Compound; Case; Theory; Remark; TS energy vs. gas-phase reactant [eV]
HCOOH(a) → COOH(a) + H(a) on the Ru(0001) surface with a preadsorbed chlorine density of 5.9 atoms/nm²; slab cell with a surface area of 1.02 nm²; rev-vdW-DF2; "this method missed its lab check on clean surfaces' barriers; any barrier to entering the layer is left out"; -0.09
reaction Mo(PhMe)2* → Mo(PhMe)* + PhMe* on Mo(110) precovered with 9.1 O per nm²; slab cell with a surface area of 1.75 nm²; optB88-vdW//rev-vdW-DF2; "the same calculation in rev-vdW-DF2 missed its lab check on clean surfaces' barriers; the barrier may be too high, as the path starts above the reactants' lowest state; the path may rise further; any barrier to entering the layer is left out; only an estimate, as no saddle converged"; -0.01
reaction IrCp(CO)2* → Ir(CO)2* + (Cp)* on Ir(211) precovered with 7.7 CO per nm²; slab cell with a surface area of 1.82 nm²; r²SCAN+rVV10//rev-vdW-DF2; "the same calculation in rev-vdW-DF2 missed its lab check on clean surfaces' barriers; the saddle has no imaginary mode on a rigid slab"; -3.56